Task: estimate the LAK on r2SCAN geometries result for an O atom (bonded to 2 In, 1 Ga and 1 Zn; 2.73 Å from the defect) at interstitial H (charge -1; as a hydroxyl; nearest metals Zn at 2.1 Å, Ga at 2.4 Å, In at 2.5 Å, Zn at 2.6 Å and Zn at 2.7 Å) in amorphous form of InGaZnO<sub>4</sub> (remark: such values missed their lab check; a learned potential made the glass; metals trap two of the electrons, and in HSE06 such forms are almost never as stable as charge +1; includes a lasting rearrangement of the glass).
Answer: ¹⁷O quadrupole coupling constant (C_Q) -2.84 MHz